DFT-HSE06 gives monoclinic Zn2Sn2P3Sb in #5 a calculated VBM–CBM gap of 1.03 eV.